Computed values

- TiIrO4 in Cmmm, no. 65, Ga_Ir center, 1 in every 4 substituted: DFT (PBEsol) lattice constant a 6.428 Å, lattice constant b 6.453 Å, lattice constant c 3.035 Å, mean distance from the doped site to its 6 nearest neighbours 1.976 Å, change in volume per atom -0.820 %
- Rb2O in R-3m, (10-11) surface, 18.2 Å film: HSE06@PBE theoretical smallest direct gap 1.584 eV
- AgInSn in Amm2, no. 38: r2SCAN meta-GGA theoretical band gap 0.00 eV
- Rb3Cr2Cl9 in P6_3/mmc, no. 194, neutral V_Cl center (5-fold site), simulation box of 28 atoms: DFT (PBEsol) net spin moment of the cell 13 μB, largest spin moment on one atom 3.154 μB
- ZrV2W3Si3 in Amm2, no. 38: PET-OMat-S (machine-learned potential) shear modulus (Hill average) 96.41 GPa, Young's modulus (Hill average) 249.8 GPa, highest zone-centre vibration of the computed cell 469.4 cm⁻¹, energy of mixing from ZrWSi and VWSi in the P-62m structure 42.77 meV/atom, Poisson's ratio (Hill average) 0.295, longitudinal speed of sound in a polycrystal 5.736 km/s
- HfTi2VO8 in Pm, no. 6, neutral v_O center (site 4 of 8), simulation box of 24 atoms: HSE06 hybrid DFT (remark: doubtful) theoretical widest gap near the Fermi level 1.415 eV
- Ti3Al3Si2C4 in P3m1, no. 156: DFT (PBEsol) density of states within about 0.4 eV of the Fermi level 0.234 states/eV per atom
- Na2LiN3O6 in Imm2, no. 44, (010)-oriented surface, thickness t = 5.1 Å: HSE06@PBE electron affinity 1.92 eV
- Cd2ZnTe3 in I-4m2, no. 119, (100)-oriented surface, thickness t = 9.1 Å: PET-MAD-S 1.6 (machine-learned potential) surface energy 0.29 J/m2
- GeLuScTiO6 in R3, no. 146, Hf_Lu center, 1 in every 4 substituted: DFT-LDA net spin moment of the cell 0.995 μB, largest spin moment on one atom 0.189 μB
- ZrTi2N3 in I4/mmm, no. 139: DFT (PBEsol) lattice constant a 3.080 Å, lattice constant c 13.01 Å
- TiGeO4 in I4_1md, no. 109: MACE-MPA-0 (machine-learned potential) energy of formation -2.46 eV/atom
- Li4La2TlIn in R-3m, no. 166, Si_Tl center, 1 in every 4 substituted: DFT (PBE) density of states within about 0.4 eV of the Fermi level 0.352 states/eV per atom
- Sc2GaAlN4 in P3m1, no. 156, (11-20)-oriented surface, thickness t = 8.3 Å: HSEsol theoretical smallest direct gap 3.146 eV
- Ir3Al in Pm-3m, no. 221, neutral Ir_Al center, simulation box of 32 atoms: rev-vdW-DF2 density of states within about 0.4 eV of the Fermi level 0.854 states/eV per atom
- Ru2PAs in Pmn2_1, no. 31, (100)-oriented surface, thickness t = 8.0 Å: DFT (PBE) (remark: doubtful: it includes the strain energy of another functional's geometry) surface energy 1.43 J/m2